Within HSE06 + spin-orbit coupling, holes in SnGeTe2 (space group Pnma) is found to have a thermoelectric power (TEP) at 900 K with doping of 1e+18 per cubic centimetre of -104 μV/K, a thermoelectric power (TEP) at 900 K with doping of 1e+19 per cubic centimetre of 137 μV/K, a thermoelectric power (TEP) at 900 K with doping of 1e+20 per cubic centimetre of 239 μV/K and a thermoelectric power (TEP) at 900 K with doping of 1e+21 per cubic centimetre of 84 μV/K.